Calculated properties

According to r2SCAN on HSE06 geometries, a Lu_Hf center in m-hafnium oxide (charge 0, spin 1/2, about C1 symmetry, nucleus: O with 2 Hf at 2.11 to 2.21 Å and 1 Lu at 2.25 Å, with the most spin) (remark: a lower, rearranged state exists) has an e²qQ/h for ¹⁷O of -11.0 MHz and an integrated spin magnetization in the atom's Voronoi volume of 0.632 electrons.